DFT results

NiCoHfSi3 (R3m, #160), point defect Pt_{Ni}, site fraction 1/4 by GGA-PBEsol (remark: doubtful: the average over energy may be far from the value at the Fermi level itself, and can even change the other way) => D(E) averaged from about 0.4 eV below to about 0.4 eV above EF 0.405 states/eV per atom
MnIn2TeO8 (Cmmm, #65), point defect Cd_{In}, site fraction 1/4 by HSE (remark: doubtful: it includes the strain energy of another functional's geometry) => ΔE_sub 3.82 eV
PtPd5 (C2/m) by GGA-PBEsol => mean atomic volume 14.6 Å^3/atom
CsInBr2 (C2/c) by LAK (remark: doubtful: it includes the strain energy of another functional's geometry) => formation energy -1.60 eV per atom
W2Ba3O9 (R-3c, #167), point defect Ca_{Ba}, site fraction 1/6 by HSE => cell length a 10.11 Å, cell parameter along the c axis 14.19 Å, change in average atomic volume -0.486 %
Bi2SnHg (R-3m, #166) by GGA-PBEsol => lowest zone-center optical phonon frequency (negative if imaginary) 55.73 1/cm
Al3InAsSb3 (P1, #1), neutral point defect Va_{Al} (site 2 of 3), cell size N_atoms = 32 by LDA => theoretical width of the largest electronic gap close to EF 0.738 eV, theoretical energy of the lowest unoccupied state relative to the highest occupied state 0.000 eV
Pd6YSb4 (P-6m2, #187), neutral point defect Xe_{i}, cell size N_atoms = 33 by r²SCAN+D3(BJ) => D(E) averaged from about 0.4 eV below to about 0.4 eV above EF 0.382 states/eV per atom
Ga4Ir2RuSr (R-3m, #166), point defect Ca_{Sr}, site fraction 1/4 by r²SCAN => D(E) averaged from about 0.4 eV below to about 0.4 eV above EF 0.355 states/eV per atom
PtPdSi4 (Fdd2, #43) by r²SCAN => mean nearest-neighbour (NN) distance of palladium for a coordination number of 8 2.552 Å
Sn6In2CuAu3 (P-3m1, #164), (10-10) facet, 11.4 Å thick layer by rev-vdW-DF2 => theoretical electronic band gap 0.00 eV
LaRuGe3 (I4mm) by SG4 (remark: doubtful: it includes the strain energy of another functional's geometry) => formation energy -0.71 eV per atom
Ti3MgN (R-3m, #166), point defect Hf_{Ti}, site fraction 1/21 by SG4 (remark: doubtful: it includes the strain energy of another functional's geometry) => ΔE_sub 0.22 eV
WHfSiGe3 (C2) by r²SCAN => R(589 nm) 52.79 %, real refractive index (589 nm) 4.404, extinction coefficient at 589 nm 2.847, real refractive index (193 nm) 1.929, extinction coefficient at 193 nm 3.167
ZrCu3 (P63/mmc), (0001) surface, 8.4 Å film by SevenNet-l3i5 (machine-learned potential) => surface energy σ 1.43 J m⁻²
Sc2KRbS4 (P-6m2, #187), point defect Ca_{Sc}, site fraction 1/8 by GGA-PBEsol => ΔE_sub 1.93 eV
In5AlN4P2 (P3m1), Zn substituting for In (site 5 of 5), 20% Zn by r²SCAN => D(E) averaged from about 0.4 eV below to about 0.4 eV above EF 0.141 states/eV per atom
PdLi2TeO6 (R3, #146), point defect As_{Te}, site fraction 1/4 by LDA (remark: doubtful: it includes the strain energy of another functional's geometry) => ΔE_sub 0.46 eV
ThS2 (Fm-3m), (311) surface, 11.9 Å film by r²SCAN => surface energy σ 1.00 J m⁻²
WMo3Sr2S12 (C2, #5) by r²SCAN (remark: doubtful: the cell and its end members may not have kept one structure) => mixing enthalpy with respect to C2/m SrW2S6 and C2/m SrMo2S6 -1.058 meV per atom
WNiCa2O6 (P21/c, #14), point defect Mn_{Ni}, site fraction 1/4 by r²SCAN+rVV10 => ΔE_sub -1.56 eV
MoVUO6 (Cm, #8) by PET-OMat-S (machine-learned potential) => bulk modulus K 133 GPa
AuAg3Ca2Ge2S4Se4 (P2, #3) by r²SCAN (remark: doubtful: the cell and its end members may not have kept one structure) => mixing enthalpy with respect to C2 CaAu2GeS2Se2 and C2 CaAg2GeS2Se2 6.647 meV per atom
CuSr2O3 (Immm, #71) by WC => D(E) averaged from about 0.4 eV below to about 0.4 eV above EF 0.130 states/eV per atom
FeHfBa2O6 (Fm-3m, #225), point defect Cl_{O}, site fraction 1/18 by HSE12s => net μ_spin per cell 13 Bohr magnetons, maximum local spin moment 4.016 Bohr magnetons
Zn2CuBa (R-3m, #166), (11-20) facet, 4.3 Å thick layer by HSE => vacuum work function 2.70 eV
SnAg2MgSe4 (I-42m, #121), point defect Mn_{Ag}, site fraction 1/10 by r²SCAN (remark: doubtful: the moment doesn't fit the electron count, so bands are partly filled on this k-mesh) => net μ_spin per cell 4.311 Bohr magnetons, maximum local spin moment 4.395 Bohr magnetons
YScPd (Pnma), (001) surface, 8.3 Å film by GGA-PBEsol => D(E) averaged from about 0.2 eV below to about 0.2 eV above EF 1.274 states/eV per atom
Mo2TlO2Cl7 (P-1, #2), point defect Sb_{Mo} (5-fold site), site fraction 1/8 by TASK => net μ_spin per cell 7.01 Bohr magnetons, maximum local spin moment 0.996 Bohr magnetons
GaZnAu2Sr (I-4m2, #119), (100) facet, 8.6 Å thick layer by r²SCAN => surface energy σ 0.90 J m⁻²
Sn2Ir (Fm-3m, #225), point defect Zr_{Ir}, site fraction 1/8 by r²SCAN => cell length a 6.429 Å, ⟨dNN⟩ (dopant site, 8-fold coordination) 2.946 Å, change in average atomic volume 2.889 %
Nb2AlTiC4 (P-1, #2), neutral point defect Va_{Ti}, cell size N_atoms = 32 by r²SCAN => avg. 1NN radial relaxation around the defect (+ outward, − inward) 0.083 Å, maximum atomic displacement in the host lattice 0.156 Å